Task: estimate the PET-OMat-S (machine-learned potential) result for MnInGaTe₄ (I4̄) (remark: not the ground state).
Answer: compression modulus 24 GPa

Q: What does PET-MAD-S 1.6 (machine-learned potential) give for ScWN₃ (Pmc2₁)?
A: The compression modulus is 170 GPa.